DFT results

compound  symmetry  functional  formation energy from the elements [eV per atom]
orthorhombic Al2In2PAsSb2  Amm2, orthorhombic  PET-OMat-S (machine-learned potential)  -0.21